Calculations on the band of the antisymmetric C-H stretch of CH3 bonded to C (2 modes per cell) at the reacting site after the step Si-H* + Si(nPr)Cl3 → Si-Si(nPr)Cl2* + HCl on H-terminated Si(100)-(2×1) (one H per dimer atom) (lateral cell size 1.2 nm²) with r²SCAN+rVV10 (remark: the product may have lower forms) yield a harmonic wavenumber of the band's lowest mode of 3086 cm-1 and a harmonic wavenumber of the band's highest mode of 3093 cm-1.
Calculations on the band of the antisymmetric deformation of CH3 bonded to N (8 modes per cell) at the reacting site before the step O-Hf(C5H5)(NMe2)2* → O-HfH(C5H5)(NMe2)* + MeN=CH2 (earlier: HfCp(NMe2)3 binds at O-H and loses NMe2 as HNMe2) on α-cristobalite SiO2(101) with a single-silanol density of 4.9 nm⁻² (lateral cell size 1.6 nm²) with r²SCAN+rVV10 (remark: such values missed their lab check in r2SCAN+rVV10) yield a harmonic wavenumber of the band's lowest mode of 1439 cm-1 and a harmonic wavenumber of the band's highest mode of 1518 cm-1.
With r²SCAN+rVV10, we obtain for the band of the Si-N stretch of NH2 bonded to Si (mixed with the motion of the slab's own bonds; 3 modes per cell) at the reacting site before the step N-H* + Hf(NEtMe)4 → N-Hf(NEtMe)3* + HNEtMe on (0001) face of beta-Si3N4 carrying 6.0 NH2 sites and 6.0 NH sites per nm² (lateral cell size 1.5 nm²) (remark: such values missed their lab check in r2SCAN+rVV10) a harmonic wavenumber of the band's lowest mode of 825 cm-1, a harmonic wavenumber of the band's highest mode of 845 cm-1, a harmonic wavenumber (as seen by a field normal to the surface) of 845 cm-1 and a harmonic wavenumber (as seen by a field parallel to the surface) of 830 cm-1.